First-principles data

Within r2SCAN+rVV10, a full inhibitor layer of aniline (bound by aniline → C6H6N* + H*) on clean CoSi₂(111) terminated by a Si-Co-Si trilayer (grafting density 3.6 molecules/nm², 1.10 nm² simulation cell) is found to have a diameter of the largest hole left once the weakest-bound molecule is removed of 2.7 Å, a fractional surface coverage by the molecules' van der Waals spheres of 0.94, a D_max of the openings in the layer of 1.3 Å and a mean height of the topmost atoms of the molecules above the surface of 5.8 Å.
Within transition-state theory on r2SCAN+rVV10, the reaction N-H* + Ir(acac)3 → N-Ir(acac)2* + Hacac (Ir(acac)3 = tris(acetylacetonato)iridium) on amorphous Si₃N₄, surface groups: 4.3 NH₂/nm² + 4.3 NH/nm² (2.33 nm² surface unit cell, gas-phase pressure of 10 Pa) (remark: this method missed its lab check on sticking probabilities; its edge-sharing tetrahedra may be unusually reactive; one patch of a glass that a learned potential made; the slab has a lower form) is found to have a log₁₀ of the net reaction rate per surface site (s⁻¹) at 150 °C, side reactions ignored of -12.4, a log₁₀ of the net reaction rate per surface site (s⁻¹) at 250 °C, side reactions ignored of -10.7, a log₁₀ of the net reaction rate per surface site (s⁻¹) at 350 °C, side reactions ignored of -9.5 and a log₁₀ of the net reaction rate per surface site (s⁻¹) at 450 °C, side reactions ignored of -8.6.
Within transition-state theory on r2SCAN+rVV10, tricarbonyl(trimethylenemethane)ruthenium adsorbed on a full inhibitor layer of aniline (bound by aniline → C6H6N* + H*; 1.7 per nm²) on clean a-HfO₂ surface (supercell area of 1.19 nm²) (remark: not checked against measurements; one patch of a glass that a learned potential made; with estimated vibrations) is found to have an Arrhenius activation energy of molecular desorption at 250 °C of 0.66 eV, a log10 A (s⁻¹), molecular desorption, 250 °C of 17.6, a log10 of the molecular desorption rate constant in s⁻¹ at 150 °C of 9.7, a log10 of the molecular desorption rate constant in s⁻¹ at 250 °C of 11.2 and a log10 of the molecular desorption rate constant in s⁻¹ at 350 °C of 12.2.
Within r2SCAN+rVV10, the reaction SiHCl3 → SiHCl2* + Cl* (with one of the surface's OH pulled off it and onto the Si, so that the unit has no bond to the surface) on amorphous Al₂O₃ with 7.2×10¹⁴ OH/cm² (supercell area of 1.11 nm²) (remark: one patch of a glass that a learned potential made; other bonds change too; the slab has a lower form) is found to have a net Bader charge of the reacting Al atom at the TS of 2.60 e, a net Bader charge of the reacting O atom at the TS of -1.52 e, a net Bader charge of the reacting Si atom at the TS of 3.01 e and a net Bader charge of the reacting Cl atom at the TS of -0.76 e.
The reaction MoCl5 → MoCl4* + Cl* on bare β-Mo2N(001) (supercell area of 1.44 nm²) was studied in r2SCAN+rVV10 (remark: r2SCAN+rVV10's magnetism here may be an artefact; the slab has a lower form), where its net Bader charge of the reacting Cl atom at the TS equals -0.62 e.
The reaction HfCl4 → HfCl3* + Cl* at a full inhibitor layer of octylphosphonic acid (bound by OctPO3H2 → PC8H18O3* + ½ H2; 5.4 per nm²), less one molecule per cell, on bare Cu(111) (1.48 nm² cell, gas at 10 Pa) was studied in transition-state theory on r2SCAN+rVV10 (remark: not checked against measurements; from a constrained structure, not a true saddle; the inhibitors move aside, over an unknown barrier; the reference layer relaxed to a lower form; the top may be a constrained point on the way into the layer; with estimated vibrations), where its log10 of the prefactor of the reaction from the adsorbed state in s⁻¹ at 250 °C equals 13.1 and its log10[k(250 °C)/s⁻¹] for the adsorbed precursor state reacting equals -0.1.
Within transition-state theory on r2SCAN+rVV10, the reaction [C4H9S]* + MoO2Cl2 → Cl* + [C4H9S]MoO2Cl at a full inhibitor layer of butanethiol (bound by BuSH → C4H9S* + ½ H2; 6.5 per nm²) on bare NiAl(110) (0.92 nm² cell, gas at 10 Pa) (remark: not checked against measurements; a lower path may exist; an inhibitor lifts off the surface, over an unknown barrier; from a constrained structure, not a true saddle; includes a rearrangement of the surface; the top may be a constrained point on the way into the layer; with estimated vibrations) is found to have an activation energy of the reaction from the adsorbed state, from the local Arrhenius slope at 400 °C of 1.42 eV, a log10 of the prefactor of the reaction from the adsorbed state in s⁻¹ at 400 °C of 11.6, a log10[k(400 °C)/s⁻¹] for the adsorbed precursor state reacting of 0.9 and a log10 of the reaction probability per impingement at T = 400 °C of -11.9.
Within r2SCAN+rVV10, the reaction Mo(PhEt)2 → C16H19Mo* + H* (by C-H scission; Mo(PhEt)2 = bis(ethylbenzene)molybdenum) on amorphous MoO₃, OH coverage 4.1 nm⁻² (native MoOx model) (supercell area of 1.46 nm²) (remark: one patch of a glass that a learned potential made) is found to have a net Bader charge of the reacting O atom at the TS of -1.09 e, a net Bader charge of the reacting Mo atom at the TS of 2.76 e, a net Bader charge of the reacting C atom at the TS of -0.32 e and a net Bader charge of the reacting H atom at the TS of 0.60 e.
The reaction O-[C3H9Si]* + MoCl5 → O-MoCl4* + [C3H9Si]Cl at a full inhibitor layer of (dimethylamino)trimethylsilane (bound by SiMe3(NMe2) + H* → SiC3H9* + C2H7N; 2.3 per nm²) on hydroxylated rutile SnO₂(110), with 4.7 terminal OH and 4.7 bridging OH per nm² (supercell area of 1.29 nm²) was studied in HSE06-D3(BJ)//r2SCAN+rVV10 (remark: not checked against measurements; from a constrained structure, not a true saddle; sensitive to the slab's thickness), where its E_TS relative to the separated reactants equals 2.36 eV and its energy barrier with respect to the adsorbed state equals 2.88 eV.
Within transition-state theory on rev-vdW-DF2//r2SCAN+rVV10, HfCl4 adsorbed on a full inhibitor layer of 3-hexyne (bound by hexyne + H* → C6H11*; 3.1 per nm²), less one molecule per cell, on TiN(111) terminated by a full O overlayer where the next N plane would sit, with one H per three O (supercell area of 1.62 nm²) (remark: not checked against measurements; with estimated vibrations) is found to have a log10 of the molecular desorption rate constant in s⁻¹ at 150 °C of 12.4.
Within rev-vdW-DF2//r2SCAN+rVV10, MoCl5 adsorbed on a full inhibitor layer of ethanol (bound by EtOH + OH* → C2H5O* + H2O; 4.5 per nm²), less one molecule per cell, on hydroxylated m-ZrO₂(1̄11) with 4.5 bridging OH/nm² (supercell area of 1.33 nm²) (remark: not checked against measurements; includes a rearrangement of the surface) is found to have an adsorption energy for molecular (undissociated) adsorption, negative if favorable of -1.49 eV.
The reaction C4H12NSi* → CH3* + C3H9NSi* at a full inhibitor layer of bis(dimethylamino)dimethylsilane (bound by SiMe2(NMe2)2 → SiC4H12N* + C2H6N*; 1.3 per nm²) on bare TiSi₂ (C54) (001) (supercell area of 1.57 nm²) was studied in transition-state theory on optB88-vdW//r2SCAN+rVV10 (remark: r2SCAN+rVV10 missed its lab check on layers' densities and losses; faster ways of decomposing weren't searched; the product can fall back, so it assumes a further step that takes 1 s; the products may lie far above their lowest places; the slab has a lower form; with estimated vibrations), where its log₁₀ of the net reaction rate per surface site (s⁻¹) at 150 °C, side reactions ignored equals -5.8, its log₁₀ of the net reaction rate per surface site (s⁻¹) at 250 °C, side reactions ignored equals -4.8, its log₁₀ of the net reaction rate per surface site (s⁻¹) at 350 °C, side reactions ignored equals -4.1 and its log₁₀ of the net reaction rate per surface site (s⁻¹) at 450 °C, side reactions ignored equals -3.7.
Within optB88-vdW//r2SCAN+rVV10, trihydrido(trimethylamine)aluminium adsorbed on amorphous SiO₂ with 4.1×10¹⁴ OH/cm² (supercell area of 1.45 nm²) (remark: not checked against measurements; one patch of a glass that a learned potential made; the slab has a lower form) is found to have an adsorption energy for molecular (undissociated) adsorption, negative if favorable of -1.37 eV.
The reaction [C2H5O]* + HfCl4 → Cl* + [C2H5O]HfCl3 at a full inhibitor layer of (3-aminopropyl)triethoxysilane (bound by APTES → SiC7H18NO2* + C2H5O*; 1.3 per nm²) on clean tungsten (110) surface (supercell area of 1.48 nm²) was studied in r2SCAN+rVV10 (remark: not checked against measurements; the reference layer relaxed to a lower form), where its E_TS relative to the separated reactants equals 0.38 eV, its energy barrier with respect to the adsorbed state equals 0.88 eV and its overall reaction energy, separated reactants to separated products equals -0.40 eV.
Within rev-vdW-DF2//r2SCAN+rVV10, the reaction MoF6 → MoF4* + F* + F* at a full inhibitor layer of butylphosphonic acid (bound by BuPO3H2 → PC4H10O3* + ½ H2; 5.9 per nm²), less one molecule per cell, on clean molybdenum (110) surface (supercell area of 1.54 nm²) (remark: not checked against measurements; its electronic state is in doubt; other bonds change too; the reference layer relaxed to a lower form; the top may be a constrained point on the way into the layer) is found to have an E_TS relative to the separated reactants of 1.52 eV.
The reaction HfCl4 → HfCl3* + Cl* at a full inhibitor layer of butanethiol (bound by BuSH → C4H9S* + ½ H2; 5.7 per nm²) on Ru(0001) with a (2×2) overlayer of 0.25 ML O in hcp hollow sites (supercell area of 1.76 nm²) was studied in rev-vdW-DF2//r2SCAN+rVV10 (remark: not checked against measurements; the inhibitors move aside, over an unknown barrier), where its energy of the adsorbed products relative to the separated reactants equals 1.74 eV.
The reaction [C6H6N]* + HfCl4 → Cl* + [C6H6N]HfCl3 at a full inhibitor layer of aniline (bound by aniline → C6H6N* + ½ H2; 3.0 per nm²) on clean rhodium (111) surface (0.99 nm² surface unit cell, gas-phase pressure of 10 Pa) was studied in transition-state theory on optB88-vdW//r2SCAN+rVV10 (remark: not checked against measurements; from a constrained structure, not a true saddle; its electronic state is in doubt; r2SCAN+rVV10's magnetism here may be an artefact; with estimated vibrations), where its activation energy of the reaction from the adsorbed state, from the local Arrhenius slope at 250 °C equals 0.47 eV, its log10[k(250 °C)/s⁻¹] for the adsorbed precursor state reacting equals 8.5, its base-10 logarithm of the reverse rate coefficient in s⁻¹ at 250 °C equals 5.5 and its log10 of the reaction probability per impingement at T = 250 °C equals -0.6.
Within transition-state theory on r2SCAN+rVV10, bis(ethylcyclopentadienyl)ruthenium adsorbed on a full inhibitor layer of acetylacetone (enol) (bound by Hacac + OH* → C5H7O2* + H2O; 2.5 per nm²), less one molecule per cell, on disordered RuO2 layer on Ru(0001), with 3.8 OH per nm² (a model of ruthenium's native oxide) (1.57 nm² cell) (remark: not checked against measurements; one patch of a glass that a learned potential made; with estimated vibrations) is found to have an Arrhenius activation energy of molecular desorption at 250 °C of 1.18 eV, a log10 A (s⁻¹), molecular desorption, 250 °C of 18.2, a log10 of the molecular desorption rate constant in s⁻¹ at 150 °C of 4.2, a log10 of the molecular desorption rate constant in s⁻¹ at 250 °C of 6.9 and a log10 of the molecular desorption rate constant in s⁻¹ at 350 °C of 8.7.
The initial uptake of RuO4 with no inhibitor on clean Ta(110) compared with amorphous SiO₂ with an OH density of 4.1 nm⁻² (P_prec = 10 Pa) was studied in transition-state theory on rev-vdW-DF2//r2SCAN+rVV10 (no better than guessing on published processes) (remark: this method missed its lab check on sticking probabilities; first steps on ideal surfaces, not a film's selectivity; one patch of a glass that a learned potential made; the limits are for a further step that takes 1 s or no time; the slab has a lower form; this approach missed its lab check on selectivity; uptake on Ta(110) may be too high), where its minimum log10 ratio of the uptake rate on Ta(110) to that on SiO₂ at 150 °C equals 12.2, its minimum log10 ratio of the uptake rate on Ta(110) to that on SiO₂ at 250 °C equals 10.7, its minimum log10 ratio of the uptake rate on Ta(110) to that on SiO₂ at 350 °C equals 9.6, its upper limit of log10 of the uptake rate on Ta(110) over that on SiO₂ at 150 °C equals 24.7, its upper limit of log10 of the uptake rate on Ta(110) over that on SiO₂ at 250 °C equals 23.1 and its upper limit of log10 of the uptake rate on Ta(110) over that on SiO₂ at 350 °C equals 21.9.
The reaction [C4H9S]* + MoO2Cl2 → Cl* + [C4H9S]MoO2Cl at a full inhibitor layer of butanethiol (bound by BuSH + OH* → C4H9S* + H2O; 5.8 per nm²), less one molecule per cell, on hydroxylated (0001) surface of hexagonal La₂O₃ with 10.0 OH groups per nm² (1.20 nm² surface unit cell, gas-phase pressure of 10 Pa) was studied in transition-state theory on optB88-vdW//r2SCAN+rVV10 (remark: not checked against measurements; from a constrained structure, not a true saddle; other bonds change too; the products lie above the transition state; the slab has a lower form; the surface has many forms, and lower ones may exist; with estimated vibrations), where its log₁₀ of the net reaction rate per surface site (s⁻¹) at 250 °C, side reactions ignored equals 3.0, its log₁₀ of the net reaction rate per surface site (s⁻¹) at 400 °C, side reactions ignored equals 2.1 and its log₁₀ of the net reaction rate per surface site (s⁻¹) at 550 °C, side reactions ignored equals 1.5.
The reaction MoOCl4 → MoCl4* + O* on Si(100)-(2×1), with one NH2 and one H on each dimer, and every NH2 on the same side of the row (1.18 nm² cell, gas at 10 Pa) was studied in transition-state theory on optB88-vdW//r2SCAN+rVV10 (remark: r2SCAN+rVV10 missed its lab check on sticking probabilities; an electron probably moves on adsorption; with estimated vibrations), where its activation energy of the reaction from the adsorbed state, from the local Arrhenius slope at 250 °C equals 0.92 eV and its log10[k(250 °C)/s⁻¹] for the adsorbed precursor state reacting equals 5.0.
The reaction O-[C3H9Si]* + HfCl4 → O-HfCl3* + [C3H9Si]Cl at a full inhibitor layer of (dimethylamino)trimethylsilane (bound by SiMe3(NMe2) + H* → SiC3H9* + C2H7N; 3.4 per nm²) on amorphous TiO2 with 4.1 OH per nm² (1.46 nm² cell, gas at 10 Pa) was studied in transition-state theory on r2SCAN+rVV10 (remark: not checked against measurements; from a constrained structure, not a true saddle; includes a rearrangement of the surface; one patch of a glass that a learned potential made; the top may be a constrained point on the way into the layer; with estimated vibrations), where its base-10 logarithm of the reverse rate coefficient in s⁻¹ at 250 °C equals 0.8.
The reaction O-[C3H9Si]* + Ru(EtCp)2 → O-Ru(EtCp)* + [C3H9Si]EtCp (Ru(EtCp)2 = bis(ethylcyclopentadienyl)ruthenium) at a full inhibitor layer of (dimethylamino)trimethylsilane (bound by SiMe3(NMe2) + H* → SiC3H9* + C2H7N; 2.8 per nm²) on hydroxyl-covered wurtzite ZnO(0001) (bridging OH coverage 5.6 nm⁻²) (1.44 nm² surface unit cell, gas-phase pressure of 10 Pa) was studied in transition-state theory on rev-vdW-DF2//r2SCAN+rVV10 (remark: not checked against measurements; from a constrained structure, not a true saddle; the polar slab has an unscreened field; with estimated vibrations), where its log10[k(250 °C)/s⁻¹] for the adsorbed precursor state reacting equals -43.6.
The initial uptake of bis(ethylcyclopentadienyl)ruthenium with no inhibitor on Si0.5Ge0.5(100)-(2×1), with one H on each dimer atom versus methylated amorphous SiO2 (a model of SiOCH), with 2.8 Si-CH3 and 1.4 OH per nm² (P_prec = 10 Pa) was studied in transition-state theory on HSE06-D3(BJ)//r2SCAN+rVV10 (no better than guessing on published processes) (remark: r2SCAN+rVV10 missed its lab check on sticking probabilities; first steps on ideal surfaces, not a film's selectivity; one patch of a glass that a learned potential made; the limits are for a further step that takes 1 s or no time; the slab may have a lower form; this approach missed its lab check on selectivity; uptake on SiOCH may be too high), where its lower limit of [log10 R_uptake(H-terminated SiGe) − log10 R_uptake(SiOCH)] at 150 °C equals -0.8 and its upper bound of the log10 uptake rate on hydrogen-terminated SiGe relative to SiOCH at 150 °C equals 2.5.
Within rev-vdW-DF2//r2SCAN+rVV10, the reaction Hf(NMe2)4 → HfC8H24N4(H2)* (in which the surface's O-H bond parts, with what it took from the surface in brackets; Hf(NMe2)4 = tetrakis(dimethylamido)hafnium) at a full inhibitor layer of butylphosphonic acid (bound by BuPO3H2 + OH* → PC4H10O3* + H2O; 1.4 per nm²), less one molecule per cell, on amorphous WO₃ slab with a surface OH density of 4.1 per nm², modeling the native oxide on tungsten (supercell area of 1.46 nm²) (remark: not checked against measurements; one patch of a glass that a learned potential made) is found to have an energy of the adsorbed products relative to the separated reactants of -3.76 eV.
Within transition-state theory on rev-vdW-DF2//r2SCAN+rVV10, the reaction Hf(NMe2)4 → C8H23HfN4* + H* (by C-H scission; Hf(NMe2)4 = tetrakis(dimethylamido)hafnium) at a full inhibitor layer of butanal (bound by butanal → C4H7O* + ½ H2; 5.4 per nm²) on bare Pt(111) (1.67 nm² cell, gas at 10 Pa) (remark: not checked against measurements; a product has no bond to the surface, and might desorb; an unconfirmed saddle; assumes that the H is carried off; the inhibitors move aside, over an unknown barrier; the reference layer relaxed to a lower form; with estimated vibrations) is found to have a log₁₀ of the net reaction rate per surface site (s⁻¹) at 150 °C, side reactions ignored of -22.2, a log₁₀ of the net reaction rate per surface site (s⁻¹) at 250 °C, side reactions ignored of -19.1 and a log₁₀ of the net reaction rate per surface site (s⁻¹) at 350 °C, side reactions ignored of -17.0.